Computed values

We ran HSE06 on Mo6PtIr (space group Pm-3) (remark: doubtful: it includes the strain energy of another functional's geometry) and found that its ΔHf is -0.1 eV per atom.